DFT results

compound	symmetry	system	functional	remark	result
tetragonal MoN4Zr4	I4/m	(001) plane strained biaxially by +1.5%	MS-PBEl	-	density of states N(E) averaged over approximately EF ± 0.2 eV 0.269 states/eV per atom; strain energy 9.224 meV per atom; half-trace of the in-plane stress tensor (compression negative) 7.840 GPa
rhombohedral H6RhSc	R-3m	lattice fixed to that of YRhH6	GGA-PBEsol	-	calculated smallest direct gap 0.551 eV
orthorhombic PtSnTe4	Imma	-	SCAN	-	V/N 31.4 Å³ per atom
AuSbAs	P213	-	GGA-PBEsol	-	reflectance at 589 nm 63.26 %; real part of the complex refractive index at 589 nm 3.727; extinction coefficient at 589 nm 4.270; real part of the complex refractive index at 193 nm 1.085; extinction coefficient at 193 nm 2.038
cubic FeRe7	Fm-3m	-	r²SCAN	doubtful	formation energy per atom 0.11 eV atom⁻¹
triclinic Ag3AuSb4Te4	P-1	P-1 ordered phase, 50% dissimilar pairs	PET-OMat-S (machine-learned potential)	-	G_VRH 13.23 GPa; Hill-averaged Young's modulus 34.18 GPa; maximum phonon frequency at Γ (simulation cell) 166.6 1/cm; E − E(Cm ordering) 0.181 meV per atom; isotropic Poisson ratio (VRH) 0.292; longitudinal acoustic velocity (polycrystalline average) 2.505 km s⁻¹
Ag2Cu7	Immm	-	EAM (force field)	-	V/N 13.4 Å³ per atom
triclinic silver tetrachlorogallate (AgGaCl4)	P-1	-	HSEsol	-	calculated smallest direct gap 4.519 eV
Ti2SiMoC4	P3m1	-	MACE-MPA-0 (machine-learned potential)	-	formation energy per atom 0.00 eV atom⁻¹
Ga6AlN2As5	Cm	-3.6% uniaxial strain along [010]	GGA-PBEsol	-	V/N 18.5 Å³ per atom
Cs2MgSi	Cmcm	-	r²SCAN	-	harmonic average of the effective mass of holes over crystal directions 0.795 m_0
SrTiH4	R-3m	at 4 GPa	r²SCAN	-	a 3.446 Å; unit cell dimension c 17.77 Å; ρ_calc 3.803 g/cm³; mean NN distance 1.980 Å; shortest bond length from H to its first coordination sphere 1.839 Å; longest center-to-vertex distance in the H coordination polyhedron 2.517 Å
HfS3SnTe	-	two-dimensional structure	r²SCAN	-	density of states N(E) averaged over approximately EF ± 0.2 eV 0.159 states/eV per atom
tetragonal Ge3MoNb4	I4/mcm	-	r²SCAN	-	c33 353.9 GPa; c44 88.70 GPa; isotropic Poisson ratio (VRH) 0.275; longitudinal acoustic velocity (polycrystalline average) 6.255 km s⁻¹; aggregate shear-wave velocity VS 3.485 km s⁻¹; elastic-constant Debye temperature TD 455.7 K
KAlSe2	I-42d	at 6 GPa	HSE	-	volume change -16.44 %
trigonal MnO6SeSr	P312	-	GGA-PBEsol	without LO-TO splitting	highest Γ-point phonon frequency 698 1/cm